DFT results

gaseous La(SiH3)3 / PBE0-D3(BJ) / shortest La-Si bond in the coordination sphere of the central atom: 2.870 Å / largest La-Si separation between central La and a ligand Si: 3.023 Å / IAO partial charge of the central La atom: 0.99 e / Bader charge of the central La atom: 1.73 e